Relaxed structures from a DFT study of these cases:
- an O vacancy with added 2 H near the interface of HfO2/SiO2 on Si(001)
- an O vacancy near the interface of HfO2/SiO2 on Si(001)

They can include metastable forms and reference structures, such as a clean host or a free molecule. Learned potentials proposed many of the starting structures, and made any amorphous part.

A periodic cell (H6Hf33O129Si122), relaxed in r2SCAN:
290
Lattice="10.8885 0 0 0 10.8885 0 1.0762 -0.3654 37.9438" pbc="T T T"
O 2.862 2.735 0.123
O 8.324 8.118 0.176
Si 9.468 9.274 0.243
Si 4.041 3.861 0.267
Si 1.599 1.739 0.401
Si 2.011 7.053 0.356
Si 4.111 9.391 0.392
Si 7.52 1.803 0.547
Si 7.207 6.976 0.477
Si 9.191 3.584 0.581
Si 0.25 8.153 1.52
Si 2.836 0.056 1.59
Si 5.683 2.786 1.631
Si 8.493 0.026 1.693
Si 3.037 5.469 1.7
Si 5.64 8.202 1.721
Si 0.109 2.773 1.834
Si 8.318 5.39 1.774
Si 4.281 1.383 2.953
Si 9.794 6.8 2.975
Si 1.539 9.536 2.975
Si 7.042 9.579 3.025
Si 6.936 4.108 3.135
Si 1.57 4.165 3.051
Si 4.35 6.81 3.106
Si 9.792 1.301 3.173
Si 8.412 8.172 4.346
Si 5.638 0.033 4.363
Si 2.938 2.744 4.353
Si 8.357 2.712 4.419
Si 0.223 5.497 4.42
Si 2.92 8.195 4.364
Si 5.652 5.471 4.508
Si 0.266 10.842 4.469
Si 4.293 9.548 5.743
Si 1.616 1.378 5.763
Si 6.99 1.369 5.762
Si 4.261 4.086 5.78
Si 9.742 4.097 5.754
Si 7.063 6.84 5.777
Si 1.577 6.852 5.763
Si 9.744 9.505 5.773
Si 2.958 0.025 7.138
Si 8.373 0.004 7.093
Si 0.225 2.732 7.109
Si 5.644 2.733 7.12
Si 2.921 5.477 7.113
Si 8.393 5.454 7.137
Si 0.214 8.167 7.143
Si 5.67 8.193 7.114
Si 4.319 1.384 8.506
Si 9.73 1.367 8.458
Si 1.575 4.117 8.468
Si 7.007 4.085 8.481
Si 4.304 6.813 8.474
Si 9.742 6.814 8.506
Si 1.578 9.539 8.48
Si 7.036 9.55 8.477
Si 5.699 0.02 9.843
Si 11.067 -0.012 9.819
Si 8.358 2.709 9.836
Si 2.966 2.791 9.825
Si 5.655 5.446 9.846
Si 11.093 5.444 9.841
Si 2.959 8.188 9.835
Si 8.377 8.188 9.856
Si 1.575 1.387 11.068
Si 9.701 4.089 11.175
Si 1.567 6.826 11.166
Si 7.002 6.822 11.198
Si 4.364 9.537 11.187
Si 7.033 1.348 11.259
Si 4.327 4.11 11.268
Si 9.712 9.546 11.256
Si 2.99 0.097 12.397
Si 11.071 2.665 12.428
Si 8.376 5.491 12.547
Si 5.713 2.725 12.639
Si 2.933 5.535 12.556
Si 5.693 8.173 12.618
Si 11.124 8.181 12.557
Si 8.328 -0.04 12.691
Si 1.542 4.047 13.709
Si 1.681 9.613 13.728
Si 4.301 1.322 13.934
Si 9.784 1.333 13.918
Si 9.756 6.833 13.927
Si 7.077 4.144 13.979
Si 4.22 6.94 13.994
Si 7.006 9.46 14.152
H 4.347 4.123 14.827
Si 0.555 0.181 15.144
Si 2.631 2.517 15.078
Si 5.303 5.221 15.114
Si 10.955 5.192 15.073
Si 8.745 2.983 15.191
Si 3.276 8.78 15.224
Si 5.105 10.397 15.237
Si 8.257 7.839 15.458
O 1.571 1.377 15.596
O 9.862 4.095 15.688
H 7.215 6.798 15.658
H 0.853 5.82 16.159
O 8.165 2.22 16.516
O 3.001 3.294 16.457
O 11.18 10.243 16.542
H 5.386 -0.067 16.639
O 5.284 5.526 16.733
O 2.476 8.659 16.686
O 8.877 8.099 16.978
Si 1.273 9.384 17.529
O 6.445 3.545 17.917
Si 7.846 2.734 18.018
Si 2.581 3.418 18.003
O 10.03 5.938 17.997
O 1.055 4.004 18.117
Si 5.338 4.705 18.122
Si 9.777 7.526 18.21
O 11.21 8.281 18.239
O 9.204 3.502 18.511
O 3.826 4.305 18.597
O 2.705 1.966 18.678
Si 10.484 4.522 18.665
O 1.965 10.313 18.662
O 7.458 1.506 18.969
O 5.971 5.605 19.308
Si 2.062 0.781 19.549
O 8.996 7.755 19.643
O 11.44 1.284 19.899
O 6.656 10.085 19.991
O 10.7 4.776 20.236
Si 7.523 0.559 20.263
O 9.116 0.265 20.463
Si 6.383 5.202 20.824
O 2.907 0.558 20.903
Si 10.381 1.043 21.07
O 7.821 4.538 21.104
Si 9.189 8.005 21.238
Hf 5.991 8.813 21.322
O 5.27 4.169 21.434
O 6.375 6.673 21.53
O 7.058 1.231 21.65
O 10.361 8.965 21.597
O 3.239 5.765 21.672
Hf 9.707 4.476 21.848
O 10.027 2.43 21.91
O 4.14 8.238 21.891
O 9.312 6.595 22.093
O 7.849 8.587 22.066
O 2.844 3.146 22.174
Si 3.878 4.372 22.198
O 1.541 7.706 22.16
O 11.037 0.292 22.35
Si 3.005 7.193 22.379
O 5.383 10.288 22.584
Hf 3.139 1.038 22.807
Hf 0.685 9.243 23.136
O 11.286 4.827 23.157
Hf 7.576 6.65 23.347
O 2.576 9.958 23.308
Hf 6.57 0.862 23.54
O 4.896 1.97 23.592
O 1.582 1.822 23.747
O 6.463 5.018 23.824
O 3.833 4.608 23.856
Hf 10.427 1.548 23.971
O 8.401 1.993 24.01
O 8.853 4.877 23.963
O 3.34 7.214 24.054
O 5.873 7.627 24.053
Hf 4.433 9.201 24.135
Hf 1.838 3.837 24.183
Hf 10.424 6.042 24.745
O 11.456 7.836 24.67
O 10.625 10.608 24.742
O 8.726 7.466 24.798
O 6.214 10.158 24.896
Hf 7.495 3.616 25.018
Hf 5.032 5.931 24.989
O 3.71 0.348 25.062
O 10.991 3.085 25.267
O 1.374 5.489 25.477
O 6.575 1.681 25.552
Hf 4.536 2.209 25.729
O 2.71 3.019 25.907
O 5.581 4.021 25.935
Hf 2.151 7.326 26.017
O 3.71 8.782 26.038
O 6.695 6.278 26.327
O 3.754 6.031 26.513
O 8.594 9.778 26.53
O 9.782 6.002 26.618
Hf 6.81 -0.237 26.762
Hf 8.29 7.596 26.792
Hf 10.513 10.426 26.796
O 1.447 0.783 26.852
O 7.989 3.765 26.91
O 1.274 9.127 26.873
Hf 3.012 10.483 26.909
O 9.915 1.46 27.035
Hf 0.931 2.722 27.164
O 4.685 0.896 27.356
O 6.485 8.822 27.558
Hf 6.503 4.923 27.897
O 9.966 7.954 28.024
O 1.941 6.912 28.076
O 7.259 1.139 28.196
O 10.382 3.92 28.207
O 2.233 3.799 28.323
Hf 8.869 2.501 28.381
O 4.897 3.673 28.455
Hf 3.373 5.478 28.497
O 8.015 6.18 28.554
Hf 9.947 5.86 28.756
O 5.217 6.394 28.851
O 2.764 9.729 28.869
O 10.612 10.341 28.878
Hf 0.828 8.519 28.98
Hf 5.59 1.885 29.207
O 0.917 1.874 29.348
O 7.291 3.476 29.406
Hf 5.756 8.335 29.39
O 5.402 10.492 29.662
O 3.72 1.513 29.897
O 11.063 6.942 30.114
Hf 2.348 2.976 30.203
O 9.271 1.888 30.275
O 2.899 5.118 30.383
O 7.373 8.21 30.367
Hf 3.598 10.37 30.523
Hf 10.892 0.497 30.587
O 9.529 4.674 30.739
O 4.394 8.477 30.888
O 0.914 9.368 30.886
O 5.842 2.508 31.237
Hf 7.92 3.251 31.396
O 1.935 0.865 31.604
O 1.045 3.694 31.653
Si 7.702 8.409 31.936
Si 10.568 4.511 31.957
O 3.493 3.384 32.072
O 7.062 4.935 32.07
Hf 11.156 7.873 32.137
O 9.163 7.848 32.199
O 9.872 0.097 32.276
O 2.386 7.217 32.256
O 7.452 9.957 32.308
Si 4.822 2.602 32.511
Hf 2.505 5.19 32.46
O 7.798 1.712 32.627
O 11.226 5.82 32.623
O 3.199 9.842 32.697
O 6.491 7.595 32.754
Si 8.398 0.251 32.918
O 4.251 1.118 32.881
O 4.714 5.948 32.942
Si 2.736 0.479 32.992
Hf 4.046 7.957 32.956
O 9.747 3.598 33.059
Si 6.365 5.942 33.089
O 5.435 3.318 33.842
O 11.188 8.727 33.925
O 1.914 0.781 34.312
O 2.426 5.203 34.42
O 8.251 0.069 34.541
O 7.176 5.839 34.501
Si 9.97 3.443 34.72
O 3.403 7.623 34.812
O 11.497 2.888 35.058
O 8.775 2.516 35.249
O 9.248 7.472 35.232
O 3.476 2.545 35.319
O 9.628 4.918 35.273
Si 1.945 1.963 35.434
Si 5.104 2.801 35.369
Si 2.43 6.459 35.437
Si 10.745 8.144 35.354
O 6.187 1.572 35.518
Si 8.476 6.065 35.464
Si 7.8 1.245 35.552
O 11.811 6.986 35.726
O 5.434 3.813 36.606
O 10.799 9.232 36.59
O 1.855 1.276 36.9
O 2.861 5.89 36.899
O 8.152 0.783 37.05
O 7.856 5.999 36.964
H 5.836 9.596 37.124
H 10.755 3.643 37.197
O 4.105 7.889 37.861

A periodic cell (H6Hf33O129Si122, charge +1, net moment 1 μB), relaxed in r2SCAN:
290
Lattice="10.8885 0 0 0 10.8885 0 1.0762 -0.3654 37.9438" pbc="T T T"
O 2.839 2.747 0.158
O 8.306 8.129 0.208
Si 9.453 9.279 0.234
Si 4.024 3.866 0.262
Si 1.996 7.053 0.343
Si 1.577 1.745 0.396
Si 4.094 9.401 0.39
Si 7.504 1.809 0.537
Si 7.191 6.978 0.47
Si 9.176 3.594 0.577
Si 0.234 8.155 1.529
Si 2.816 0.062 1.6
Si 5.667 2.789 1.639
Si 8.474 0.033 1.699
Si 3.018 5.474 1.709
Si 5.621 8.206 1.725
Si 0.085 2.777 1.842
Si 8.3 5.392 1.783
Si 4.26 1.389 2.954
Si 1.548 4.169 3.048
Si 9.774 6.805 2.974
Si 1.516 9.542 2.979
Si 7.022 9.584 3.021
Si 6.914 4.114 3.141
Si 4.328 6.819 3.108
Si 9.768 1.307 3.178
Si 5.617 0.038 4.37
Si 2.915 2.748 4.364
Si 8.333 2.718 4.435
Si 0.198 5.498 4.429
Si 2.896 8.202 4.378
Si 8.39 8.177 4.355
Si 0.24 -0.043 4.482
Si 5.628 5.477 4.521
Si 4.27 9.556 5.747
Si 1.589 1.383 5.771
Si 6.963 1.372 5.769
Si 4.234 4.091 5.787
Si 9.718 4.103 5.762
Si 7.042 6.847 5.784
Si 1.55 6.854 5.767
Si 9.716 9.509 5.781
Si 8.342 0.006 7.112
Si 5.617 2.737 7.134
Si 11.086 2.737 7.126
Si 2.89 5.479 7.13
Si 5.647 8.201 7.128
Si 2.933 0.03 7.151
Si 8.372 5.461 7.155
Si 11.072 8.169 7.156
Si 4.292 1.389 8.517
Si 9.698 1.373 8.467
Si 1.54 4.122 8.487
Si 6.98 4.092 8.485
Si 4.279 6.819 8.474
Si 9.719 6.82 8.527
Si 1.547 9.544 8.483
Si 7.004 9.556 8.5
Si 11.032 -0.011 9.831
Si 2.931 2.79 9.843
Si 2.933 8.195 9.837
Si 5.668 0.034 9.875
Si 8.329 2.72 9.852
Si 5.624 5.451 9.856
Si 11.071 5.453 9.881
Si 8.344 8.187 9.882
Si 1.535 1.387 11.078
Si 9.657 4.102 11.201
Si 1.569 6.839 11.187
Si 6.958 6.822 11.214
Si 4.317 9.544 11.195
Si 7.01 1.37 11.282
Si 4.296 4.112 11.272
Si 9.682 9.548 11.269
Si 2.928 0.086 12.424
Si 11.032 2.666 12.445
Si 2.929 5.53 12.59
Si 8.298 5.473 12.591
Si 5.63 8.17 12.625
Si 11.1 8.174 12.566
Si 8.292 -0.035 12.708
Si 5.661 2.736 12.664
Si 1.499 4.072 13.703
Si 1.623 9.614 13.774
Si 4.262 1.318 13.929
Si 9.761 1.332 13.933
Si 9.707 6.827 13.91
Si 6.982 4.13 14.047
Si 4.199 6.92 14.044
Si 6.932 9.456 14.138
Si 2.624 2.564 15.057
Si 10.912 5.208 15.084
Si 0.54 0.222 15.211
Si 8.71 2.974 15.206
Si 3.238 8.78 15.248
H 9.65 9.531 15.218
Si 5.811 5.788 15.305
Si 5.062 10.405 15.257
Si 8.714 8.388 15.376
H 6.905 6.78 15.525
O 1.552 1.451 15.567
O 9.82 4.102 15.67
H 0.817 5.839 16.16
O 3.07 3.363 16.396
O 8.183 2.182 16.529
H 5.362 -0.049 16.65
O 2.462 8.662 16.714
O 11.27 10.384 16.671
O 5.156 5.506 16.773
O 8.774 7.974 16.98
Si 1.282 9.389 17.596
O 6.504 3.594 17.854
Si 7.866 2.731 18.026
Si 2.608 3.376 17.956
O 10.051 5.903 18.003
O 1.086 3.976 18.079
Si 5.335 4.674 18.143
Si 9.744 7.481 18.208
O 11.156 8.276 18.183
O 2.688 1.873 18.528
O 9.245 3.464 18.505
O 3.851 4.198 18.629
Si 10.521 4.488 18.668
O 1.986 10.225 18.785
O 7.416 1.536 18.988
O 5.959 5.579 19.324
Si 2.096 0.771 19.548
O 8.983 7.724 19.641
O 0.599 1.308 19.904
O 6.683 10.086 19.989
O 10.744 4.743 20.233
Si 7.543 0.563 20.265
O 9.148 0.295 20.401
Si 6.399 5.198 20.839
O 2.977 0.628 20.884
Si 10.403 1.056 21.054
O 7.844 4.538 21.09
Si 9.203 8 21.233
Hf 6.011 8.821 21.329
O 5.295 4.163 21.459
O 6.398 6.676 21.527
O 10.383 8.963 21.556
O 7.107 1.214 21.666
O 3.27 5.772 21.668
Hf 9.729 4.48 21.847
O 10.039 2.434 21.904
O 4.159 8.247 21.881
O 9.333 6.596 22.092
O 1.56 7.71 22.145
O 7.872 8.591 22.067
O 2.856 3.162 22.186
Si 3.898 4.381 22.21
O 11.037 0.289 22.335
Si 3.025 7.201 22.371
O 5.399 10.298 22.585
Hf 3.162 1.055 22.809
Hf 0.698 9.244 23.114
O 11.301 4.834 23.154
Hf 7.591 6.658 23.349
O 2.586 9.972 23.285
Hf 6.588 0.865 23.552
O 4.916 1.981 23.596
O 1.59 1.825 23.737
O 6.478 5.029 23.827
O 3.845 4.62 23.864
Hf 10.438 1.55 23.961
O 8.414 2.002 24.015
O 8.868 4.881 23.958
O 3.353 7.226 24.047
O 5.887 7.638 24.046
Hf 4.441 9.211 24.131
Hf 1.85 3.841 24.181
Hf 10.436 6.048 24.743
O 11.47 7.841 24.654
O 10.635 10.612 24.732
O 8.74 7.472 24.799
O 6.222 10.163 24.901
Hf 7.509 3.624 25.019
Hf 5.046 5.944 24.99
O 3.718 0.355 25.054
O 11.001 3.088 25.261
O 1.384 5.494 25.476
O 6.588 1.686 25.56
Hf 4.549 2.219 25.731
O 2.72 3.022 25.904
O 5.593 4.029 25.936
Hf 2.159 7.333 26.009
O 3.717 8.79 26.031
O 6.704 6.286 26.328
O 3.763 6.042 26.512
O 8.603 9.782 26.529
O 9.792 6.005 26.616
Hf 6.82 -0.234 26.766
O 1.453 0.789 26.849
Hf 8.299 7.601 26.792
Hf 10.522 10.434 26.786
O 7.998 3.77 26.914
O 1.278 9.132 26.867
Hf 3.019 10.49 26.902
O 9.922 1.466 27.033
Hf 0.935 2.728 27.156
O 4.689 0.901 27.356
O 6.496 8.824 27.562
Hf 6.508 4.927 27.895
O 9.972 7.955 28.026
O 1.942 6.915 28.071
O 7.264 1.141 28.201
O 10.388 3.922 28.209
O 2.237 3.801 28.321
Hf 8.874 2.505 28.378
O 4.901 3.674 28.452
Hf 3.374 5.483 28.49
O 8.022 6.181 28.555
Hf 9.953 5.864 28.751
O 5.22 6.396 28.852
O 2.768 9.73 28.862
O 10.618 10.345 28.873
Hf 0.833 8.524 28.973
Hf 5.592 1.888 29.203
O 0.92 1.876 29.35
O 7.292 3.478 29.406
Hf 5.76 8.337 29.388
O 5.4 10.49 29.66
O 3.723 1.516 29.903
O 11.066 6.949 30.118
Hf 2.351 2.979 30.198
O 9.272 1.891 30.278
O 2.899 5.125 30.381
O 7.375 8.214 30.369
Hf 3.596 10.371 30.516
Hf 10.893 0.5 30.581
O 9.528 4.674 30.744
O 4.396 8.478 30.892
O 0.923 9.373 30.883
O 5.847 2.506 31.241
Hf 7.922 3.252 31.39
O 1.937 0.869 31.608
O 1.049 3.7 31.654
Si 7.702 8.415 31.937
Si 10.57 4.515 31.957
O 3.496 3.392 32.07
O 7.065 4.934 32.076
Hf 11.155 7.876 32.123
O 9.163 7.855 32.208
O 9.875 0.096 32.276
O 2.385 7.224 32.259
O 7.45 9.963 32.312
Hf 2.506 5.196 32.448
Si 4.823 2.607 32.508
O 7.805 1.72 32.639
O 11.226 5.826 32.624
O 3.205 9.848 32.703
O 6.492 7.599 32.756
Si 8.402 0.255 32.915
O 4.249 1.131 32.902
O 4.713 5.952 32.943
Hf 4.049 7.964 32.948
Si 2.738 0.484 32.991
O 9.755 3.602 33.066
Si 6.363 5.947 33.084
O 5.43 3.327 33.845
O 11.193 8.725 33.925
O 1.913 0.786 34.315
O 2.421 5.202 34.419
O 8.255 0.072 34.544
O 7.171 5.843 34.504
Si 9.97 3.448 34.719
O 3.406 7.626 34.818
O 11.493 2.894 35.076
O 9.247 7.474 35.248
O 3.474 2.546 35.343
O 8.779 2.522 35.267
O 9.626 4.92 35.285
Si 10.747 8.142 35.346
Si 1.94 1.967 35.43
Si 5.099 2.804 35.362
Si 2.429 6.462 35.424
Si 7.799 1.251 35.542
O 6.186 1.58 35.526
Si 8.472 6.066 35.457
O 11.815 6.994 35.745
O 5.423 3.812 36.613
O 10.788 9.233 36.593
O 1.842 1.279 36.903
O 2.859 5.888 36.896
O 7.85 6.001 36.965
O 8.137 0.785 37.051
H 5.817 9.609 37.125
H 10.755 3.668 37.206
O 4.086 7.898 37.877

A periodic cell (H6Hf33O129Si122, charge +2), relaxed in r2SCAN:
290
Lattice="10.8885 0 0 0 10.8885 0 1.0762 -0.3654 37.9438" pbc="T T T"
O 2.837 2.757 0.182
Si 4.023 3.873 0.247
O 8.308 8.135 0.232
Si 9.454 9.283 0.219
Si 1.999 7.055 0.325
Si 1.575 1.75 0.386
Si 4.099 9.408 0.376
Si 7.508 1.815 0.518
Si 7.193 6.98 0.458
Si 9.182 3.601 0.563
Si 0.238 8.158 1.53
Si 2.821 0.067 1.598
Si 5.67 2.794 1.639
Si 8.474 0.04 1.698
Si 3.018 5.479 1.712
Si 5.622 8.212 1.722
Si 0.082 2.782 1.843
Si 8.305 5.393 1.783
Si 4.262 1.394 2.947
Si 1.55 4.172 3.041
Si 9.776 6.809 2.967
Si 1.518 9.548 2.973
Si 7.024 9.588 3.013
Si 6.916 4.119 3.137
Si 4.329 6.826 3.102
Si 9.766 1.313 3.175
Si 5.62 0.043 4.371
Si 8.333 2.724 4.441
Si 2.917 2.752 4.368
Si 0.198 5.501 4.431
Si 2.897 8.208 4.382
Si 8.392 8.181 4.357
Si 0.241 -0.039 4.482
Si 5.627 5.481 4.521
Si 4.272 9.562 5.744
Si 1.589 1.387 5.769
Si 6.964 1.375 5.769
Si 4.237 4.096 5.786
Si 9.719 4.108 5.762
Si 7.041 6.85 5.78
Si 1.551 6.857 5.764
Si 9.718 9.512 5.779
Si 8.343 0.009 7.118
Si 5.618 2.741 7.14
Si 11.087 2.741 7.132
Si 2.891 5.482 7.135
Si 5.648 8.205 7.132
Si 2.934 0.034 7.155
Si 8.371 5.465 7.16
Si 11.073 8.172 7.16
Si 4.292 1.392 8.518
Si 9.697 1.376 8.469
Si 1.541 4.125 8.489
Si 6.981 4.095 8.488
Si 4.281 6.822 8.475
Si 9.718 6.824 8.527
Si 1.548 9.546 8.483
Si 7.005 9.558 8.501
Si 11.032 -0.009 9.837
Si 2.933 8.198 9.845
Si 5.667 0.036 9.882
Si 8.329 2.722 9.862
Si 2.932 2.792 9.851
Si 5.625 5.454 9.865
Si 11.071 5.457 9.887
Si 8.344 8.188 9.89
Si 1.537 1.387 11.081
Si 9.657 4.106 11.204
Si 1.569 6.84 11.19
Si 6.959 6.824 11.22
Si 4.32 9.542 11.198
Si 7.008 1.37 11.287
Si 4.297 4.113 11.277
Si 9.682 9.55 11.272
Si 2.928 0.087 12.436
Si 11.033 2.666 12.456
Si 2.929 5.532 12.598
Si 8.299 5.472 12.604
Si 5.63 8.172 12.637
Si 11.097 8.173 12.576
Si 8.29 -0.037 12.717
Si 5.661 2.737 12.677
Si 1.498 4.075 13.707
Si 1.623 9.61 13.775
Si 4.262 1.317 13.938
Si 9.761 1.328 13.933
Si 9.706 6.826 13.92
Si 4.199 6.921 14.05
Si 6.981 4.131 14.056
Si 6.933 9.456 14.149
Si 2.622 2.569 15.07
Si 10.916 5.208 15.101
Si 0.54 0.217 15.224
Si 8.711 2.967 15.223
H 9.65 9.533 15.215
Si 5.809 5.79 15.324
Si 3.236 8.78 15.264
Si 5.064 10.409 15.272
Si 8.718 8.389 15.39
H 6.904 6.781 15.538
O 1.548 1.451 15.558
O 9.825 4.095 15.665
H 0.824 5.839 16.172
O 3.064 3.368 16.401
O 8.184 2.17 16.534
H 5.37 -0.045 16.663
O 2.458 8.656 16.718
O 11.272 10.373 16.672
O 5.141 5.506 16.778
O 8.775 7.974 16.984
Si 1.281 9.382 17.613
O 6.502 3.596 17.826
Si 7.859 2.729 18.035
Si 2.603 3.373 17.968
O 10.047 5.896 17.992
O 1.081 3.974 18.077
Si 5.334 4.669 18.15
Si 9.741 7.472 18.219
O 11.154 8.266 18.183
O 2.684 1.865 18.52
O 9.241 3.462 18.498
O 3.851 4.192 18.633
Si 10.517 4.486 18.675
O 1.989 10.223 18.787
O 7.394 1.542 18.993
O 5.966 5.571 19.322
Si 2.098 0.77 19.556
O 8.977 7.716 19.642
O 0.6 1.305 19.903
O 6.681 10.082 19.984
O 10.741 4.747 20.234
Si 7.539 0.559 20.266
O 9.148 0.301 20.38
Si 6.403 5.197 20.843
O 2.984 0.627 20.884
Si 10.398 1.055 21.05
O 7.846 4.532 21.083
Si 9.202 8 21.236
Hf 6.009 8.823 21.334
O 5.296 4.162 21.456
O 6.403 6.677 21.523
O 10.387 8.961 21.54
O 7.112 1.206 21.669
O 3.27 5.769 21.663
O 10.037 2.434 21.896
Hf 9.726 4.478 21.855
O 4.157 8.244 21.87
O 9.331 6.595 22.091
O 1.56 7.707 22.138
O 7.874 8.594 22.068
O 2.858 3.158 22.182
Si 3.898 4.379 22.209
O 11.026 0.285 22.331
Si 3.024 7.198 22.366
O 5.393 10.3 22.585
Hf 3.166 1.053 22.814
Hf 0.697 9.241 23.108
O 11.302 4.834 23.151
O 2.583 9.97 23.28
Hf 7.591 6.662 23.352
Hf 6.588 0.863 23.556
O 4.918 1.982 23.597
O 1.588 1.823 23.731
O 6.478 5.03 23.823
O 3.844 4.619 23.862
Hf 10.436 1.547 23.959
O 8.413 2.003 24.012
O 8.868 4.879 23.953
O 3.353 7.226 24.042
O 5.885 7.64 24.04
Hf 4.437 9.211 24.13
Hf 1.85 3.839 24.179
O 11.47 7.838 24.648
Hf 10.437 6.046 24.742
O 10.636 10.609 24.729
O 8.742 7.472 24.798
O 6.219 10.161 24.901
O 3.715 0.355 25.049
Hf 7.508 3.623 25.017
Hf 5.044 5.944 24.986
O 11 3.088 25.256
O 1.384 5.492 25.474
O 6.589 1.684 25.561
Hf 4.549 2.221 25.731
O 2.718 3.02 25.901
O 5.592 4.029 25.933
Hf 2.157 7.332 26.005
O 3.716 8.789 26.029
O 6.703 6.285 26.324
O 3.763 6.042 26.509
O 8.602 9.781 26.526
O 9.791 6.002 26.614
Hf 6.819 -0.238 26.765
O 1.45 0.789 26.848
Hf 8.298 7.6 26.79
Hf 10.52 10.434 26.781
O 7.996 3.768 26.912
O 1.276 9.13 26.863
Hf 3.016 10.49 26.897
O 9.92 1.466 27.028
Hf 0.932 2.728 27.15
O 4.686 0.9 27.354
O 6.497 8.819 27.56
Hf 6.505 4.926 27.891
O 9.971 7.952 28.024
O 1.936 6.911 28.068
O 7.263 1.137 28.201
O 10.386 3.919 28.209
O 2.235 3.798 28.319
Hf 8.871 2.502 28.373
O 4.898 3.67 28.447
Hf 3.371 5.481 28.483
O 8.02 6.178 28.553
Hf 9.952 5.862 28.745
O 5.217 6.393 28.85
O 2.766 9.725 28.855
O 10.616 10.343 28.87
Hf 0.832 8.522 28.965
Hf 5.59 1.885 29.196
O 0.918 1.873 29.352
O 7.289 3.474 29.404
Hf 5.761 8.332 29.383
O 5.395 10.482 29.654
O 3.723 1.511 29.906
O 11.062 6.949 30.119
Hf 2.35 2.975 30.193
O 9.267 1.887 30.278
O 2.897 5.126 30.378
O 7.376 8.212 30.368
Hf 3.591 10.365 30.508
Hf 10.89 0.498 30.576
O 9.525 4.67 30.746
O 4.395 8.473 30.891
O 0.928 9.372 30.879
O 5.849 2.497 31.24
Hf 7.92 3.247 31.381
O 1.937 0.868 31.61
O 1.051 3.7 31.653
Si 7.702 8.417 31.934
Si 10.571 4.513 31.954
O 3.497 3.392 32.067
O 7.066 4.93 32.078
Hf 11.153 7.873 32.108
O 9.162 7.859 32.215
O 9.876 0.093 32.276
O 2.383 7.223 32.26
O 7.446 9.964 32.312
Hf 2.505 5.196 32.436
Si 4.822 2.605 32.501
O 11.225 5.824 32.624
O 7.808 1.724 32.65
O 3.21 9.848 32.705
O 6.492 7.599 32.755
Si 8.402 0.254 32.909
O 4.248 1.137 32.918
O 4.713 5.951 32.943
Hf 4.051 7.964 32.936
Si 2.739 0.483 32.988
O 9.761 3.6 33.07
Si 6.362 5.947 33.078
O 5.43 3.329 33.841
O 11.202 8.719 33.921
O 1.916 0.784 34.317
O 2.416 5.198 34.416
O 8.258 0.068 34.543
O 7.172 5.843 34.503
Si 9.972 3.448 34.715
O 3.411 7.626 34.82
O 11.494 2.895 35.087
O 8.787 2.521 35.28
Si 5.101 2.803 35.349
O 9.628 4.918 35.293
O 9.252 7.473 35.258
Si 10.754 8.137 35.335
Si 1.942 1.969 35.422
O 3.476 2.547 35.36
Si 8.475 6.065 35.445
Si 2.432 6.461 35.409
Si 7.801 1.252 35.53
O 6.188 1.585 35.533
O 11.822 6.997 35.761
O 5.423 3.814 36.609
O 10.788 9.234 36.588
O 1.841 1.283 36.904
O 2.865 5.884 36.89
O 8.132 0.781 37.048
O 7.853 6.003 36.962
H 5.82 9.615 37.112
H 10.776 3.689 37.203
O 4.088 7.904 37.883
